Simulation summary

| Crystal | Theory | Remark | Result |
|---|---|---|---|
| a single In adatom at an A step (with a square microfacet) of Re(0001) | transition-state theory on r2SCAN+rVV10 | this method missed its lab check on barriers; the prefactor is assumed, and may be tenfold off | step-edge exchange rate per path for adatom descent at 25 °C 3.2 s⁻¹; step-edge exchange rate per path for adatom descent at 100 °C 670 s⁻¹; step-edge exchange rate per path for adatom descent at 250 °C 300000 s⁻¹; step-edge exchange rate per path for adatom descent at 400 °C 8.7e+06 s⁻¹ |
| lone Co adatom on stepped Pd(111) at the B step (triangular microfacet) | transition-state theory on PBEsol | the same calculation in r2SCAN+rVV10 missed its lab check on barriers; the adatom is metastable, as it's lower once it enters or rearranges the surface; the prefactor is assumed, and may be tenfold off | step-edge exchange rate per path for adatom descent at 25 °C 2.7e+10 s⁻¹; step-edge exchange rate per path for adatom descent at 100 °C 7e+10 s⁻¹ |
| In/Mo(110), single adatom at a close-packed step | transition-state theory on PBEsol with r2SCAN+rVV10's prefactor | the same calculation in r2SCAN+rVV10 missed its lab check on barriers; the prefactor is assumed, and may be tenfold off | step-edge exchange rate per path for adatom descent at 25 °C 1e-07 s⁻¹; step-edge exchange rate per path for adatom descent at 100 °C 0.00077 s⁻¹; step-edge exchange rate per path for adatom descent at 250 °C 20 s⁻¹; step-edge exchange rate per path for adatom descent at 400 °C 5500 s⁻¹ |
| isolated Sn adatom at the A step of stepped Pt(111) (square microfacet) | transition-state theory on r2SCAN+rVV10 with PBEsol's prefactor | this method missed its lab check on barriers; the slab's magnetism may be an artefact; the prefactor is assumed, and may be tenfold off | step-edge exchange rate per path for adatom descent at 25 °C 250 s⁻¹; step-edge exchange rate per path for adatom descent at 100 °C 24000 s⁻¹; step-edge exchange rate per path for adatom descent at 250 °C 4.2e+06 s⁻¹; step-edge exchange rate per path for adatom descent at 400 °C 7.5e+07 s⁻¹ |